Calculated properties

Formula; Space group; Case; Functional; Remark; Result
aluminium nitride; -; Hf_Al–V_Al, charge -1, spin 1/2, about C1 symmetry, nucleus: N with 3 Al at 1.87 to 1.89 Å, with the most spin; PBEsol on HSE06 geometries; -; "¹⁴N Fermi contact hyperfine constant 18.4 MHz; ¹⁴N anisotropic hyperfine constant b (A∥ = a + 2b) 28.4 MHz; ¹⁴N quadrupole coupling constant e²qQ/h 3.95 MHz; Voronoi spin population of the atom 0.633 electrons"
wurtzite GaN; P63mc; K on Ga's site, charge +1, spin 3/2, about Cs symmetry, nucleus: N with 3 Ga at 1.94 to 1.96 Å and 1 K at 2.36 Å, with the most spin, mean of 3 alike; r2SCAN on HSE06 geometries; "a state with opposed spins is lower; the ground state is unsure; in a test radical the isotropic part was over 25% off the all-electron value"; "¹⁴N Fermi contact hyperfine constant 17.8 MHz; ¹⁴N anisotropic hyperfine constant b (A∥ = a + 2b) 12.4 MHz"
hexagonal boron nitride; -; C_B–H_i, at the measured lattice, charge +1, spin 1/2, about C3v symmetry, nucleus: N with 3 B at 1.47 Å, 1.79 Å from the atom with the most spin; DD-PBE0 on HSE06 geometries; this charge is never the stable one; "¹⁴N Fermi contact hyperfine constant 13.1 MHz; ¹⁴N anisotropic hyperfine constant b (A∥ = a + 2b) 5.96 MHz; ¹⁴N quadrupole coupling constant e²qQ/h 0.80 MHz; Voronoi spin population of the atom 0.107 electrons"
β-trisilicon tetranitride; P6_3/m; Mg_Si–P_Si, charge 0, spin 1/2, about C1 symmetry, nucleus: N with 3 Si at 1.74 to 1.77 Å, 2.81 Å from the atom with the most spin; HSE06; -; "¹⁴N Fermi contact hyperfine constant 7.33 MHz; ¹⁴N anisotropic hyperfine constant b (A∥ = a + 2b) 5.93 MHz; ¹⁴N quadrupole coupling constant e²qQ/h -1.34 MHz; EFG asymmetry parameter η 0.10; Voronoi spin population of the atom 0.103 electrons; l = 0 projected spin population in the atom's PAW sphere 0.004 electrons"